1. AgCo$_4$Ru$_3$ (P1): HSE06 mean density of states in a window of roughly ±0.4 eV centred on E$_F$ 0.483 states/eV per atom, spin polarization near E$_F$ -19.11 %, maximum site-projected spin moment 2.166 μ_B
2. Cr$_{23}$C$_6$ (Fm$\bar{3}$m), rhodium substitutional on chromium (3-fold site), 1 in 23: HSE06 mean density of states in a window of roughly ±0.4 eV centred on E$_F$ 0.495 states/eV per atom
3. Mo$_3$TaSe$_8$ (Pm), bismuth substitutional on molybdenum (site 3 of 3), 1 in 6: PBEsol mean density of states in a window of roughly ±0.4 eV centred on E$_F$ 0.401 states/eV per atom
4. RhTaZr$_2$ (P4/mmm), neutral zirconium-on-tantalum antisite defect, 32-atom cell: r2SCAN mean density of states in a window of roughly ±0.4 eV centred on E$_F$ 0.851 states/eV per atom